r²SCAN+rVV10 predicts that C₄H₄CuN₄O₆ (space group Pmna) has a rms displacement at 298 K (O, a) of 0.236 Å, a rms displacement at 298 K (O, b) of 0.152 Å, a rms displacement at 298 K (O, c) of 0.141 Å, a rms displacement at 298 K (N, a) of 0.139 Å, a rms displacement at 298 K (N, b) of 0.139 Å and a rms displacement at 298 K (N, c) of 0.131 Å.
r²SCAN+rVV10 predicts that Ba1 Cu1 Sc1 Se1 Te2 (space group Cmcm) has a rms displacement at 298 K (Sc, a) of 0.096 Å, a rms displacement at 298 K (Sc, b) of 0.099 Å, a rms displacement at 298 K (Sc, c) of 0.110 Å, a rms displacement at 298 K (Te, a) of 0.095 Å, a rms displacement at 298 K (Te, b) of 0.094 Å and a rms displacement at 298 K (Te, c) of 0.093 Å.
r²SCAN+rVV10 gives Ba2 Se2 Si1 Te2 (space group P2₁/m) a rms displacement at 298 K (Ba, a) of 0.134 Å, a rms displacement at 298 K (Ba, b) of 0.126 Å, a rms displacement at 298 K (Ba, c) of 0.112 Å, a rms displacement at 298 K (Si, a) of 0.111 Å, a rms displacement at 298 K (Si, b) of 0.106 Å and a rms displacement at 298 K (Si, c) of 0.112 Å.
r²SCAN+rVV10 gives MgHg2CdS4 (space group I-42m) a rms displacement at 298 K (S, c) of 0.124 Å and a rms displacement at 298 K (S, perpendicular to c) of 0.130 Å.
r²SCAN gives B6 Dy4 O15 (space group C2/c) a rms displacement at 298 K (O, a) of 0.073 Å, a rms displacement at 298 K (O, b) of 0.070 Å and a rms displacement at 298 K (O, c) of 0.071 Å.
r²SCAN+rVV10 predicts that Cs1 S2 Tm1 (space group R3̄m) has a rms displacement at 298 K (Cs, c) of 0.111 Å, a rms displacement at 298 K (Cs, perpendicular to c) of 0.126 Å, a rms displacement at 298 K (Tm, c) of 0.089 Å, a rms displacement at 298 K (Tm, perpendicular to c) of 0.082 Å, a rms displacement at 298 K (S, c) of 0.089 Å and a rms displacement at 298 K (S, perpendicular to c) of 0.090 Å.
r²SCAN+rVV10 gives Y4GeTe4 (space group C2/m) a rms displacement at 298 K (Y, a) of 0.091 Å, a rms displacement at 298 K (Y, b) of 0.087 Å, a rms displacement at 298 K (Y, c) of 0.091 Å, a rms displacement at 298 K (Ge, a) of 0.083 Å, a rms displacement at 298 K (Ge, b) of 0.079 Å and a rms displacement at 298 K (Ge, c) of 0.083 Å.
r²SCAN gives La3 O7 Sb1 (space group Cmcm) a rms displacement at 298 K (La, a) of 0.084 Å, a rms displacement at 298 K (La, b) of 0.070 Å, a rms displacement at 298 K (La, c) of 0.065 Å, a rms displacement at 298 K (Sb, a) of 0.059 Å, a rms displacement at 298 K (Sb, b) of 0.054 Å and a rms displacement at 298 K (Sb, c) of 0.053 Å.
r²SCAN gives Lu4 O12 Zr3 (space group P1) a rms displacement at 298 K (O, a) of 0.075 Å, a rms displacement at 298 K (O, b) of 0.078 Å and a rms displacement at 298 K (O, c) of 0.079 Å.
r²SCAN gives O6 Ta2 Zn1 (space group Pbcn) a rms displacement at 298 K (O, a) of 0.076 Å, a rms displacement at 298 K (O, b) of 0.079 Å and a rms displacement at 298 K (O, c) of 0.075 Å.
r²SCAN+rVV10 gives Ba1 Mg1 Se2 (space group Pnma) a rms displacement at 298 K (Ba, a) of 0.107 Å, a rms displacement at 298 K (Ba, b) of 0.094 Å, a rms displacement at 298 K (Ba, c) of 0.109 Å, a rms displacement at 298 K (Mg, a) of 0.135 Å, a rms displacement at 298 K (Mg, b) of 0.106 Å and a rms displacement at 298 K (Mg, c) of 0.124 Å.
r²SCAN+rVV10 gives Al1 Si1 Te1 (space group R3̄m) a rms displacement at 298 K (Al, c) of 0.110 Å, a rms displacement at 298 K (Al, perpendicular to c) of 0.105 Å, a rms displacement at 298 K (Si, c) of 0.105 Å, a rms displacement at 298 K (Si, perpendicular to c) of 0.090 Å, a rms displacement at 298 K (Te, c) of 0.117 Å and a rms displacement at 298 K (Te, perpendicular to c) of 0.098 Å.
r²SCAN gives Ba2La4CuPtO10 (space group Cmmm) a rms displacement at 298 K (Ba, a) of 0.103 Å, a rms displacement at 298 K (Ba, b) of 0.098 Å, a rms displacement at 298 K (Ba, c) of 0.096 Å, a rms displacement at 298 K (La, a) of 0.066 Å, a rms displacement at 298 K (La, b) of 0.068 Å and a rms displacement at 298 K (La, c) of 0.075 Å.
r²SCAN gives La1 O6 Sc1 Te1 (space group P3̄1c) a rms displacement at 298 K (O, c) of 0.093 Å and a rms displacement at 298 K (O, perpendicular to c) of 0.089 Å.
r²SCAN+U predicts that Sr3CoScO6 (space group R-3c) has a rms displacement at 298 K (Sr, c) of 0.070 Å, a rms displacement at 298 K (Sr, perpendicular to c) of 0.070 Å, a rms displacement at 298 K (Co, c) of 0.052 Å, a rms displacement at 298 K (Co, perpendicular to c) of 0.056 Å, a rms displacement at 298 K (Sc, c) of 0.058 Å and a rms displacement at 298 K (Sc, perpendicular to c) of 0.061 Å.
r²SCAN+rVV10 predicts that Ba2 Mn1 Se2 Te1 (space group Pnma) has a rms displacement at 298 K (Ba, a) of 0.110 Å, a rms displacement at 298 K (Ba, b) of 0.105 Å, a rms displacement at 298 K (Ba, c) of 0.109 Å, a rms displacement at 298 K (Mn, a) of 0.108 Å, a rms displacement at 298 K (Mn, b) of 0.106 Å and a rms displacement at 298 K (Mn, c) of 0.112 Å.
r²SCAN predicts that Co1 N3 Sr3 (space group P6₃/m) has a rms displacement at 298 K (Sr, c) of 0.083 Å, a rms displacement at 298 K (Sr, perpendicular to c) of 0.091 Å, a rms displacement at 298 K (Co, c) of 0.080 Å, a rms displacement at 298 K (Co, perpendicular to c) of 0.080 Å, a rms displacement at 298 K (N, c) of 0.094 Å and a rms displacement at 298 K (N, perpendicular to c) of 0.092 Å.
r²SCAN predicts that Ba2 H4 Pd1 (space group Pnma) has a rms displacement at 298 K (H, a) of 0.195 Å, a rms displacement at 298 K (H, b) of 0.186 Å and a rms displacement at 298 K (H, c) of 0.203 Å.
r²SCAN+U gives Na₂Ni(SeO₄)₂·2H₂O (space group P1̄) a rms displacement at 298 K (Na, a) of 0.125 Å, a rms displacement at 298 K (Na, b) of 0.130 Å, a rms displacement at 298 K (Na, c) of 0.163 Å, a rms displacement at 298 K (Ni, a) of 0.087 Å, a rms displacement at 298 K (Ni, b) of 0.093 Å and a rms displacement at 298 K (Ni, c) of 0.090 Å.
r²SCAN+rVV10 predicts that Ag2 Cl6 Re1 (space group R3̄) has a rms displacement at 298 K (Ag, c) of 0.436 Å, a rms displacement at 298 K (Ag, perpendicular to c) of 0.171 Å, a rms displacement at 298 K (Re, c) of 0.132 Å, a rms displacement at 298 K (Re, perpendicular to c) of 0.124 Å, a rms displacement at 298 K (Cl, c) of 0.170 Å and a rms displacement at 298 K (Cl, perpendicular to c) of 0.154 Å.
r²SCAN gives Nb4B3C2 (space group Cmcm) a rms displacement at 298 K (Nb, a) of 0.050 Å, a rms displacement at 298 K (Nb, b) of 0.048 Å, a rms displacement at 298 K (Nb, c) of 0.049 Å, a rms displacement at 298 K (B, a) of 0.060 Å, a rms displacement at 298 K (B, b) of 0.063 Å and a rms displacement at 298 K (B, c) of 0.057 Å.
r²SCAN predicts that NiPt3Si4 (space group P21/m) has a rms displacement at 298 K (Si, a) of 0.074 Å, a rms displacement at 298 K (Si, b) of 0.073 Å and a rms displacement at 298 K (Si, c) of 0.072 Å.
r²SCAN+rVV10 predicts that Ca1 Se4 Sn1 Sr2 (space group P2/m) has a rms displacement at 298 K (Sn, a) of 0.116 Å, a rms displacement at 298 K (Sn, b) of 0.125 Å, a rms displacement at 298 K (Sn, c) of 0.127 Å, a rms displacement at 298 K (Se, a) of 0.100 Å, a rms displacement at 298 K (Se, b) of 0.100 Å and a rms displacement at 298 K (Se, c) of 0.101 Å.
r²SCAN gives In1 O4 Ta1 (space group C2/m) a rms displacement at 298 K (In, a) of 0.086 Å, a rms displacement at 298 K (In, b) of 0.067 Å, a rms displacement at 298 K (In, c) of 0.073 Å, a rms displacement at 298 K (Ta, a) of 0.080 Å, a rms displacement at 298 K (Ta, b) of 0.061 Å and a rms displacement at 298 K (Ta, c) of 0.069 Å.
r²SCAN predicts that Ba1 O7 Sn2 Zn2 (space group I4/mmm) has a rms displacement at 298 K (O, c) of 0.096 Å and a rms displacement at 298 K (O, perpendicular to c) of 0.087 Å.
r²SCAN predicts that Sr4N2HBr (space group R-3m) has a rms displacement at 298 K (Sr, c) of 0.092 Å, a rms displacement at 298 K (Sr, perpendicular to c) of 0.091 Å, a rms displacement at 298 K (N, c) of 0.106 Å, a rms displacement at 298 K (N, perpendicular to c) of 0.094 Å, a rms displacement at 298 K (H, c) of 0.173 Å and a rms displacement at 298 K (H, perpendicular to c) of 0.196 Å.
r²SCAN predicts that Al1 S7 V1 Y3 (space group P6₃) has a rms displacement at 298 K (S, c) of 0.085 Å and a rms displacement at 298 K (S, perpendicular to c) of 0.087 Å.
r²SCAN gives Ca7 Ir1 N6 (space group Ibam) a rms displacement at 298 K (N, a) of 0.083 Å, a rms displacement at 298 K (N, b) of 0.084 Å and a rms displacement at 298 K (N, c) of 0.095 Å.
r²SCAN gives As1 Bi1 Cu2 O6 (space group Pnma) a rms displacement at 298 K (As, a) of 0.077 Å, a rms displacement at 298 K (As, b) of 0.070 Å, a rms displacement at 298 K (As, c) of 0.075 Å, a rms displacement at 298 K (O, a) of 0.100 Å, a rms displacement at 298 K (O, b) of 0.096 Å and a rms displacement at 298 K (O, c) of 0.098 Å.
r²SCAN+U predicts that In1 O6 Sr2 W1 (space group P2₁/c) has a rms displacement at 298 K (Sr, a) of 0.083 Å, a rms displacement at 298 K (Sr, b) of 0.089 Å, a rms displacement at 298 K (Sr, c) of 0.085 Å, a rms displacement at 298 K (In, a) of 0.060 Å, a rms displacement at 298 K (In, b) of 0.062 Å and a rms displacement at 298 K (In, c) of 0.061 Å.
r²SCAN predicts that M'-type EuTaO₄ has a rms displacement at 298 K (O, a) of 0.077 Å, a rms displacement at 298 K (O, b) of 0.078 Å and a rms displacement at 298 K (O, c) of 0.079 Å.
r²SCAN predicts that Cu3In3O8 (space group P21/c) has a rms displacement at 298 K (Cu, a) of 0.062 Å, a rms displacement at 298 K (Cu, b) of 0.083 Å, a rms displacement at 298 K (Cu, c) of 0.075 Å, a rms displacement at 298 K (In, a) of 0.075 Å, a rms displacement at 298 K (In, b) of 0.063 Å and a rms displacement at 298 K (In, c) of 0.063 Å.